An In atom (with a share of the trapped electrons; neighbours O at 2.14, 2.21, 2.24 and 2.36 Å; nearest metal Ga at 2.80 Å; 1.82 Å from the defect) at an O vacancy (charge 0; the missing O was bonded to 1 In, 1 Ga and 1 Zn; nearest metals Ga at 1.6 Å, In at 1.8 Å, Zn at 1.9 Å, Zn at 3.1 Å and Zn at 3.1 Å) in InGaZnO4 (amorphous, low density, 5.53 g/cm³) was studied in DFT (r2SCAN) (remark: such values missed their lab check, which had only other elements; a learned potential made the glass; includes a lasting rearrangement of the glass), where its QCC C_Q for In-115 equals -190 MHz and its asymmetry parameter η of the electric field gradient tensor equals 0.42.